DFT results

We ran HSE06 on AuH₂I₄Rb in I222, #23 and found that its atomic volume is 36 A^3/atom.

When N₂VW in Pmm2, #25 is calculated with PBEsol, the near-Fermi-level density of states (DOS, window half-width ≈ 0.2 eV) is 0.456 states/eV per atom, the Fermi velocity averaged over the Fermi surface is 4.004 10⁵ m/s, the G_VRH is 246.3 GPa, the E_Hill is 607.8 GPa, the Poisson's ratio (Voigt–Reuss–Hill average) is 0.234 and the polycrystalline longitudinal elastic wave velocity vl is 7.752 km/s.

When Bi₂O₂Se in I4/mmm, #139 (+4.5% shear strain between [001] and [110]) is calculated with AM05, the E_strain is 2.173 meV per atom and the τ is 0.912 GPa.

When ordered Sc₀.₅Ga₀.₅N in P3m1, #156 (-4.5% uniaxial strain along [1-100]) is calculated with DD-r²SCANH, the computed band gap is 3.6 eV.

We ran mTASK on BaHgNaSb in F4̄3m, #216 (on the lattice of NaCaHgSb) and found that its computed minimum vertical band gap is 1.496 eV.

When Cd₄LaY in F4̄3m, #216 is calculated with HSEsol, the lowest zone-center optical phonon frequency (negative if imaginary) is 65.53 cm-1.

We ran r2SCAN on ordered GaP₀.₂₅As₀.₅Sb₀.₂₅ in Pmm2, #25 (remark: without LO-TO splitting) and found that its highest optical phonon frequency at Γ is 354 cm-1.

When B₂NP in P4̄m2, #115 (+2% uniaxial strain along [001]) is calculated with PBEsol, the E_strain is 4.821 meV per atom and the uniaxial stress σ (positive in tension) is 9.115 GPa.